Simulation summary

an isolated pair of neutral Ca and Sb atoms, lowest electronic state found, relative to the separate atoms | scalar-relativistic MP2 (remark: not checked against measurements) | interaction energy (2 Å apart) 4.163 eV | interaction energy (2.2 Å apart) 1.823 eV | interaction energy (2.4 Å apart) 0.344 eV
pair of neutral N and Hf atoms in vacuum, lowest electronic state found, relative to the separate atoms | scalar-relativistic MP2 (remark: not checked against measurements) | interaction energy (0.5 Å apart) 748.3 eV | interaction energy (0.6 Å apart) 411.4 eV | interaction energy (0.7 Å apart) 230.4 eV